DFT results

O vacancy near the amorphous ZrO2/amorphous Al2O3 interface, 0.1 Å into the a-Al2O3 from interface 1 by HISS (remark: one site in one model; the glass itself may hold the carrier; the same calculation in HSE06 missed its lab check) => Et − Ev (0/-1), a-ZrO2 5.28 eV